Zr-doped Cu (0.07% Zr, grain size d = 200 nm, Σ5(310) GBs); DFT (PBE); activation energy for host-metal diffusion in the solute-covered grain boundary 1.36 eV; segregation energy E_seg -1.80 eV
Y-doped Al (0.3% Y, grain size d = 50 nm, Σ5(310) GBs); PBE with saddles; activation energy for host-metal diffusion in the solute-covered grain boundary 1.13 eV; grain-interior solute concentration 0.045 at%; segregation energy E_seg -1.39 eV; log₁₀(τ/h) 3.54